HISS gives a (10-10) film of WTi2O6 (about 13 Å thick (on the ordered crystal's own axes), with V for the outermost Ti) a calculated band gap of 0.00 eV.
DFT-PBEsol predicts that the (110) surface of LaTa2Fe3 (space group P4/mmm) (4.3 Å film) has a surface energy of 1.78 J/m².
DFT-PBEsol gives MgY3Pd2CuAl2(1 1 0) surface (space group Amm2) (5.7 Å thick) a work function of 3.33 eV.
DFT-PBEsol predicts that Cs2VF4(0 0 1) surface (space group I4/mmm) (21.9 Å thick) (remark: not the ground state; doubtful: the result may have an error that comes from the set-up or the analysis) has an ionization potential of 1.31 eV.
DFT-HSE06 predicts that Pd on the Pt site (PdPt) (next to 8 Pt, 2 Sb and 2 Zn) in Pt6ZnSb (space group P4/mmm) (1 out of 24) has a density of states within about 0.4 eV of the Fermi level of 0.392 states/eV per atom.
HSE12 gives the (101) surface of MgIn2Se4 (space group I-42m) (20.7 Å film) an ionization potential of 6.70 eV.
DFT-r2SCAN predicts that Br on the I site (BrI) in a sheet of AcPtI (12.5% Br substitution) has an ionization potential of 4.94 eV.
DFT-HSE06 gives AgInTe2 (space group Pna21) a lattice constant a of 7.900 Å, a lattice constant b of 9.209 Å, a lattice constant c of 7.533 Å, a density of 5.792 g/cm³, a mean distance to the nearest neighbour of 2.803 Å and a shortest distance between two atoms of 2.800 Å. When AgInTe2 (chalcopyrite, I-42d) is measured, the density is 6.12 g/cm³ (X-ray).
DFT-PBEsol gives RbLiCl2(1 0 0) surface (space group Cmcm) (10.2 Å thick) a calculated band gap of 4.70 eV.
DFT-PBEsol gives the (100) surface of BeCd4Te5 (space group Imm2) (4.4 Å film) a surface energy of 0.24 J/m².
MACE-MPA-0 (machine-learned potential) gives Ta3V3Rh2 (space group R32) a shear modulus (Hill average) of 84.05 GPa, a Young's modulus (Hill average) of 223.5 GPa, an elastic constant C11 of 325.0 GPa, an elastic constant C12 of 155.6 GPa, an elastic constant C13 of 168.4 GPa and an elastic constant C33 of 336.9 GPa.
HSE12s gives Sc4Li2AlGa3 (space group Amm2) a density of states within about 0.4 eV of the Fermi level of 0.580 states/eV per atom and an energy of mixing from Sc2LiGa2 and Sc2LiAl2 in the P4/mbm structure of 0.650 meV/atom.